Simulation summary

crystal & symmetry & theory & formation energy per atom [eV/atom] \\
\hline
NbYO$_4$ & Pmc2$_1$ & MACE-MPA-0 (machine-learned potential) & -3.1 \\